Within DFT (PBE), the CaLiAs (10-10) surface (space group No. 189) (18.6 Å slab) is found to have a surface energy σ of 0.9 J m⁻². Within vdW-DF2, the PdNiSi2 (010) surface (space group No. 31) (16.1 Å slab) (remark: doubtful: it includes the strain energy of another functional's geometry) is found to have a surface energy σ of 1.1 J m⁻². the ScAlO3 (11-20) surface (space group No. 161) (7.6 Å slab) was studied in DFT (PBEsol), where its surface energy σ equals 1.6 J m⁻². Within DFT (PBEsol), the (11-20) surface of beta-MoB2 (space group R-3m) (9.1 Å film) (remark: doubtful: it includes the strain energy of another functional's geometry) is found to have a surface energy σ of 3.5 J m⁻². Within DFT-LDA, the TiCrP (10-10) surface (space group No. 189) (16.6 Å slab) (remark: doubtful: it includes the strain energy of another functional's geometry) is found to have a surface energy σ of 3.1 J m⁻². Within MACE-MPA-0 (machine-learned potential), the Cu3Ti-type Cu3Sn (100) surface (8.5 Å slab) is found to have a surface energy σ of 0.8 J m⁻². the C49 HfSi2 (100) surface (9.1 Å slab) was studied in rev-vdW-DF2 (remark: doubtful: it includes the strain energy of another functional's geometry), where its surface energy σ equals 2.2 J m⁻². the WCrN2 (110) surface (space group No. 107) (3.9 Å slab) was studied in DFT (PBE) (remark: doubtful), where its surface energy σ equals 1.3 J m⁻². Within DFT-LDA, the Ti2CN (11-20) surface (space group No. 166) (4.5 Å slab) (remark: doubtful: it includes the strain energy of another functional's geometry) is found to have a surface energy σ of 4.0 J m⁻². the CdSnP2 (11-20) surface (space group No. 156) (6.2 Å slab) was studied in WC (remark: doubtful: it includes the strain energy of another functional's geometry), where its surface energy σ equals 0.6 J m⁻². the wolframite-type NiWO4 (001) surface (7.4 Å slab) was studied in DFT (PBE), where its surface energy σ equals 0.9 J m⁻². Within DFT (PBEsol), the BaSrCuO3 (010) surface (space group No. 44) (8.1 Å slab) is found to have a surface energy σ of 0.8 J m⁻². Within SevenNet-l3i5 (machine-learned potential), the hcp Fe (11-20) surface (3.6 Å slab) is found to have a surface energy σ of 2.0 J m⁻². Experiment gives Fe (phase not stated) a mean surface energy of 1.95 J/m² (crystal-vapor). the Si2CGe (11-20) surface (space group No. 156) (7.0 Å slab) was studied in PET-OMat-S (machine-learned potential), where its surface energy σ equals 0.8 J m⁻². Within MEAM (force field), the rock-salt TiN (001) surface (space group No. 225) (14.9 Å slab) is found to have a surface energy σ of 1.3 J m⁻². Within PET-OMat-S (machine-learned potential), the Si3CGe2 (11-20) surface (space group No. 156) (3.6 Å slab) is found to have a surface energy σ of 0.5 J m⁻². Within DFT (PBEsol), the rock-salt HfN (001) surface (space group No. 225) (11.2 Å slab) is found to have a surface energy σ of 1.7 J m⁻². the B2 CsCl (110) surface (8.6 Å slab) was studied in TPSS (remark: doubtful: it includes the strain energy of another functional's geometry), where its surface energy σ equals 0.1 J m⁻². Within DFT (PBE), the WGeSi (110) surface (space group No. 107) (4.6 Å slab) is found to have a surface energy σ of 1.9 J m⁻². Within DFT (PBE), the CsBiF6 (11-20) surface (space group No. 148) (4.1 Å slab) is found to have a surface energy σ of 0.1 J m⁻². the CdZn2S2Se (11-20) surface (space group No. 156) (5.9 Å slab) was studied in vdW-DF (remark: doubtful: it includes the strain energy of another functional's geometry), where its surface energy σ equals 0.4 J m⁻². the Ge3SSeTe (11-20) surface (space group No. 156) (7.9 Å slab) was studied in DFT-LDA (remark: doubtful: it includes the strain energy of another functional's geometry), where its surface energy σ equals 0.4 J m⁻². Within DFT (PBE), the BaCuP (11-20) surface (space group No. 194) (8.2 Å slab) (remark: doubtful: it includes the strain energy of another functional's geometry) is found to have a surface energy σ of 0.8 J m⁻². the YbMg2Sb2 (0001) surface (space group No. 164) (7.4 Å slab) was studied in DFT (PBE) (remark: doubtful: it includes the strain energy of another functional's geometry), where its surface energy σ equals 0.5 J m⁻². the GeSc2S4 (100) surface (space group No. 119) (7.8 Å slab) was studied in r2SCAN meta-GGA (remark: doubtful: it includes the strain energy of another functional's geometry), where its surface energy σ equals 0.4 J m⁻². The (11-20) surface of Na3LiS4 (space group P-6m2) (8.6 Å film) was studied in DFT (PBEsol), where its surface energy σ equals 0.4 J m⁻². Within DFT (PBEsol), the (110) surface of MgZn4O5 (space group I4/mmm) (8.5 Å film) is found to have a surface energy σ of 0.8 J m⁻². The (010) surface of Pt2GeSi (space group Pmc21) (17.9 Å film) was studied in r2SCAN meta-GGA, where its surface energy σ equals 1.8 J m⁻². the TiNiSi2 (100) surface (space group No. 31) (7.6 Å slab) was studied in PET-OMat-S (machine-learned potential), where its surface energy σ equals 1.4 J m⁻². the ZrGeO4 (001) surface (space group No. 88) (7.9 Å slab) was studied in PET-OMat-S (machine-learned potential), where its surface energy σ equals 0.8 J m⁻². Within r2SCAN+D3(BJ), the SnSe2 (11-20) surface (space group No. 180) (10.0 Å slab) (remark: doubtful: it includes the strain energy of another functional's geometry) is found to have a surface energy σ of 0.4 J m⁻². the Heusler MnFe2Si (110) surface (5.8 Å slab) was studied in DFT-LDA, where its surface energy σ equals 2.9 J m⁻².